Formula	Symmetry	Method	Static dielectric constant
ScGaO3	P63cm	r²SCAN	14.8
stannite-type CZSiS	-	r²SCAN	9.1
rhombohedral Zn$_{3}$BeS$_{4}$	R3m, #160	r²SCAN	8.4
triclinic Bi$_{14}$WO$_{24}$	P1, #1	r²SCANh	22.7